DFT results

| compound | space group | theory | result |
|---|---|---|---|
| La3Ni4Al7 | C2/m | r2SCAN+rVV10 | ρ$_{calc}$ 5.51 g/cm³; E$_{hull}$ (compound itself excluded from the hull) 115 meV/atom; cohesion energy 4.69 eV/atom; DOS(E$_{F}$) 0.48 per eV per atom |
| Co$_{3}$NiSi$_{8}$ | Pm$\bar{3}$m | r2SCAN | volume per atom 12.6 Å³/atom |
| Mn$_{6}$BP | C2 | r2SCAN | ρ$_{calc}$ 6.65 g/cm³; E$_{hull}$ (compound itself excluded from the hull) 69 meV/atom; cohesion energy 3.87 eV/atom; DOS(E$_{F}$) 0.54 per eV per atom |
| Sc$_{2}$GeN | P6$_{3}$/mmc | r2SCAN+rVV10 | total magnetic moment per atom 0.00 μB/atom |